Simulation summary

## intermetallic PtCu₄Au in Pmmm, no. 47
r2SCAN results
volume: 13.2 Å³ per atom

## intermetallic V₆MnAl in Amm2, no. 38
r2SCAN results
volume: 13.2 Å³ per atom

## SrInBr₂Cl in P2₁/m, no. 11
r²SCAN+rVV10 results
volume: 33.0 Å³ per atom

## Tl2Fe(SeO3)2 in C2/m
r²SCAN+U+rVV10 results
volume: 15.7 Å³ per atom